DFT results

[PBEsol] CeAs₅ [P2₁/m, monoclinic], at 3 GPa: first-shell Ce bond distance (max.) = 3.199 angstrom, ΔV/V = -4.403 %
[PBEsol] cerium monosilicide [Pnma, orthorhombic]: first-shell Ce bond distance (max.) = 3.163 angstrom